## Ru5Nb3 in Cmmm
r2SCAN results
interband ε_2 at 0.5 eV: 57
interband ε_2 at 0.75 eV: 48
interband ε_2 at 1 eV: 49
interband ε_2 at 1.25 eV: 39
interband ε_2 at 1.5 eV: 36
interband ε_2 at 2 eV: 36

## Sn4Ni8CaSr in I422
r2SCAN results
interband ε_2 at 3 eV: 11
interband ε_2 at 5 eV: 7.9

## HfTi2 in Cmcm
r2SCAN results
interband ε_2 at 0.5 eV: 45
interband ε_2 at 0.75 eV: 50
interband ε_2 at 1 eV: 42
interband ε_2 at 1.25 eV: 35
interband ε_2 at 1.5 eV: 30
interband ε_2 at 2 eV: 29

## MgIn4Bi2 in Cmmm
r2SCAN+rVV10 results
interband ε_2 at 0.5 eV: 95
interband ε_2 at 0.75 eV: 52
interband ε_2 at 1 eV: 42
interband ε_2 at 1.25 eV: 29
interband ε_2 at 1.5 eV: 22
interband ε_2 at 2 eV: 18

## Zr4BaTe8 in R-3m
r2SCAN+rVV10 results
interband ε_2 at 0.5 eV: 1.4
interband ε_2 at 0.75 eV: 2.8
interband ε_2 at 1 eV: 7.4
interband ε_2 at 1.25 eV: 8.0
interband ε_2 at 1.5 eV: 11
interband ε_2 at 2 eV: 4.1

## SnZr3 in Pm-3m
r2SCAN results
interband ε_2 at 3 eV: 14
interband ε_2 at 5 eV: 10

## PdRhLa2 in C2/m
r2SCAN results
interband ε_2 at 3 eV: 15
interband ε_2 at 5 eV: 8.2

## La2ScRhPd2Sn3 in Amm2
r2SCAN results
interband ε_2 at 3 eV: 15
interband ε_2 at 5 eV: 8.6

## Al8Fe4Th in I4/mmm
r2SCAN results
interband ε_2 at 0.5 eV: 47
interband ε_2 at 0.75 eV: 41
interband ε_2 at 1 eV: 44
interband ε_2 at 1.25 eV: 42
interband ε_2 at 1.5 eV: 32
interband ε_2 at 2 eV: 25

## ScIrGa3 in Pm-3m
r2SCAN results
interband ε_2 at 3 eV: 14
interband ε_2 at 5 eV: 12

## SnPtNb14 in Cmmm
r2SCAN results
interband ε_2 at 0.5 eV: 141
interband ε_2 at 0.75 eV: 81
interband ε_2 at 1 eV: 56
interband ε_2 at 1.25 eV: 40
interband ε_2 at 1.5 eV: 34
interband ε_2 at 2 eV: 25

## Ga9Ir2Sr in P6/mmm
r2SCAN results
interband ε_2 at 3 eV: 20
interband ε_2 at 5 eV: 7.5